{"formula": "Cs2AgAuBr2Cl4", "sg": "Fmmm", "xc": "MACE-MPA-0 (machine-learned potential)", "max. Γ phonon freq. (computed cell) [cm^-1]": 312.6, "energy of mixing ΔE_mix (reference states: Cs2AgAuCl6 and Cs2AgAuBr6, both in space group I4/mmm) [meV atom⁻¹]": 2.467}
{"formula": "PbSrHfS4", "sg": "Cmmm", "xc": "PET-OMat-S (machine-learned potential)", "max. Γ phonon freq. (computed cell) [cm^-1]": 470.2}
{"formula": "K3Ag5F8", "sg": "Amm2", "xc": "PET-MAD-S 1.6 (machine-learned potential)", "max. Γ phonon freq. (computed cell) [cm^-1]": 324.5}
{"formula": "V5Se3S", "sg": "Cm", "xc": "MACE-MPA-0 (machine-learned potential)", "max. Γ phonon freq. (computed cell) [cm^-1]": 264.2, "energy of mixing ΔE_mix (reference states: V5Se4 and V5S4, both in space group I4/m) [meV atom⁻¹]": 7.528}
{"formula": "CaZrGe2O7", "sg": "C2", "xc": "MACE-MPA-0 (machine-learned potential)", "max. Γ phonon freq. (computed cell) [cm^-1]": 814.4}
{"formula": "Co3Cu2NiAl6", "sg": "Pm", "xc": "EAM (force field)", "max. Γ phonon freq. (computed cell) [cm^-1]": 325.5}
{"formula": "CuAg3Nb4O12", "sg": "P1", "xc": "SevenNet-0 (machine-learned potential)", "max. Γ phonon freq. (computed cell) [cm^-1]": 859.5, "energy of mixing ΔE_mix (reference states: CuNbO3 and AgNbO3, both in space group P21/c) [meV atom⁻¹]": 15.93}
{"formula": "KRb3Cl8F4", "sg": "I4/mmm", "xc": "PET-MAD-S 1.6+D3(BJ) (machine-learned potential)", "max. Γ phonon freq. (computed cell) [cm^-1]": 476.2, "energy of mixing ΔE_mix (reference states: RbCl2F and KCl2F, both in space group P4/mmm) [meV atom⁻¹]": 1.176}